At the r²SCAN level, La2Pt2Sb in P4/mbm shows a volume of 24.8 Å^3/atom. At the r²SCAN level, orthorhombic KAmNb4O12 in No. 38 shows a volume of 13.6 Å^3/atom. At the r²SCAN+rVV10 level, tetragonal K4SiSe4 in No. 137 shows a volume of 31.3 Å^3/atom. At the r²SCAN+rVV10 level, orthorhombic Y4SbSe3 in No. 65 shows a volume of 25.1 Å^3/atom.